4H hexagonal Ag, -1.2% uniaxial deformation along [11$\bar{2}$0]; r²SCAN+D3(BJ) (remark: doubtful); strain-induced change in total energy 0.905 meV per atom